Calculated properties

* AlPtLa (C2/m): DFT (PBEsol) minimum optical phonon frequency ω$_{min}$ at the Γ point (imaginary modes negative) 69.79 cm^-1
* W2Ru7Ni (P3m1): DFT (PBEsol) minimum optical phonon frequency ω$_{min}$ at the Γ point (imaginary modes negative) 45.04 cm^-1
* Mo4ZrN4 (I4/m): DFT (PBEsol) minimum optical phonon frequency ω$_{min}$ at the Γ point (imaginary modes negative) -68.41 cm^-1
* ordered MgSe$_{0.125}$Te$_{0.875}$ (Pmm2): PET-OMat-S+D3(BJ) (machine-learned potential) minimum optical phonon frequency ω$_{min}$ at the Γ point (imaginary modes negative) 24.31 cm^-1
* PtK$_{2}$I$_{3}$Br (Amm2): PET-OMat-S (machine-learned potential) minimum optical phonon frequency ω$_{min}$ at the Γ point (imaginary modes negative) 26.32 cm^-1
* GaYZnSe$_{2}$Te$_{2}$ (C2): PET-OMat-S (machine-learned potential) minimum optical phonon frequency ω$_{min}$ at the Γ point (imaginary modes negative) 34.51 cm^-1
* AgIn$_{4}$Ni (P4/mmm): DFT (PBEsol) minimum optical phonon frequency ω$_{min}$ at the Γ point (imaginary modes negative) -37.24 cm^-1
* Cu$_{2}$UBa$_{2}$S$_{5}$ (C2/m): DFT (PBEsol) minimum optical phonon frequency ω$_{min}$ at the Γ point (imaginary modes negative) 65.51 cm^-1
* In$_{3}$LaMg$_{4}$ (P4/mmm): HSE06 hybrid DFT minimum optical phonon frequency ω$_{min}$ at the Γ point (imaginary modes negative) 53.29 cm^-1
* ordered Sn$_{0.5}$Ge$_{0.5}$Se$_{0.5}$Te$_{0.5}$ (R3m): rVV10 minimum optical phonon frequency ω$_{min}$ at the Γ point (imaginary modes negative) 34.75 cm^-1
* AlRhTa$_{4}$ (I422): DFT (PBEsol) minimum optical phonon frequency ω$_{min}$ at the Γ point (imaginary modes negative) 66.57 cm^-1
* Ba2SrCdTe4 (P2/m): PET-OMat-S (machine-learned potential) minimum optical phonon frequency ω$_{min}$ at the Γ point (imaginary modes negative) -31.06 cm^-1